Computed values

formula  symmetry  system  theory  remark  energy of substitution [eV]
Cr3Si-type AlNb3  -  substitutional Y impurity at the Nb site (Y_Nb), site fraction 1/24  PET-OMat-S (machine-learned potential)  -  1.1
AgGaSTe  I212121  Bi substituting for Te, 1 in 8  r2SCAN+D3(BJ)  -  1.5
orthorhombic Fe2RbTe3  C222_1  substitutional Mn impurity at the Fe site (Mn_Fe), site fraction 1/8  r2SCAN  doubtful: the cells may differ in a second way, such as a distortion that only some of them made, so their differences needn't come from the stated change  -1.2
trigonal CMo2NTa2  P-3m1  substitutional B impurity at the C site (B_C), site fraction 1/4  AM05  doubtful: it includes the strain energy of another functional's geometry  0.4
luzonite AsCu3S4  -  substitutional Pb impurity at the As site (Pb_As), site fraction 1/4  optB88-vdW  doubtful: it includes the strain energy of another functional's geometry  -0.4
tetragonal Al3As2GaP2  P-4m2  substitutional In impurity at the Al site (In_Al) (next to 4 As), site fraction 1/12  HSE06  -  0.7
TaPd7  C2/m  Li substituting for Pd (next to 8 Pd and 4 Ta), 1 in 28  r2SCAN  doubtful  0.3
rhombohedral IMo3S3  R-3  substitutional Se impurity at the I site (Se_I), site fraction 1/4  r2SCAN-L  doubtful: it includes the strain energy of another functional's geometry  0.2